| formula | space group | theory | volume-normalised absorption cross-section of a small spherical particle in water over 400–700 nm [μm²/μm³] | volume-normalised absorption cross-section of a small spherical particle in water over 700–1350 nm [μm²/μm³] |
|---|---|---|---|---|
| PtAgAu4 | Cmc2_1 | r²SCAN | 23 | 4.3 |